* Al4Cr2Hf (I4/mmm): r2SCAN interband ε2 (0.5 eV) 60, interband ε2 (0.75 eV) 39, interband ε2 (1 eV) 29, interband ε2 (1.25 eV) 25, interband ε2 (1.5 eV) 28, interband ε2 (2 eV) 23
* TaRhSi (Pnma): r2SCAN interband ε2 (3 eV) 17, interband ε2 (5 eV) 9.3
* Ir2MgB2 (I4/mmm): r2SCAN interband ε2 (3 eV) 20, interband ε2 (5 eV) 9.1
* ScCuRbSe3 (Cmcm): r2SCAN+rVV10 interband ε2 (3 eV) 7.3, interband ε2 (5 eV) 4.0